compound; space group; functional; result
SnNb(PO₄)₂; C2/m, no. 12; r2SCAN shifted to the HSE06 gap; "calculated absorption onset relative to the band gap 0.12 eV; E_onset (direct absorption, α = 10/μm) 3.37 eV; direct absorption coefficient at 589 nm 0.00 per μm; η_max of an ideal 0.5 μm thick solar cell (direct transitions only) 6.7 %"
SrCa3Al8; R3m; r2SCAN; "shear modulus 44.6 GPa; elastic modulus 107 GPa; Poisson's coefficient ν 0.19; density ρ 2.69 g/cc; hydrostatic bulk modulus 58.1 GPa; universal anisotropy index (5G_V/G_R + K_V/K_R − 6) 0.00"
La2Pd3Si; Fmmm; r2SCAN; "average net Bader charge per La atom 1.60 e; average net Bader charge per Pd atom -1.02 e; average net Bader charge per Si atom -0.14 e"
Cs3AlTe3; P21/c; r2SCAN+rVV10 shifted to the HSE06 gap; "E_onset (direct absorption, α = 1/μm) 3.36 eV; calculated absorption onset relative to the band gap 0.29 eV; E_onset (direct absorption, α = 10/μm) 3.68 eV; direct absorption coefficient at 589 nm 0.00 per μm; η_max of an ideal 0.5 μm thick solar cell (direct transitions only) 2.0 %"